First-principles data

Ag at the Σ7 symmetric tilt GB with (321) boundary plane and [-111] rotation axis in fcc Rh (substituting for Rh 3.4 Å from the boundary plane, one solute atom per 0.81 nm²) was studied in r²SCAN (remark: this method missed its lab check), where its solute segregation energy, referenced to a substitutional site in bulk Rh (negative values favour segregation) equals -0.24 eV.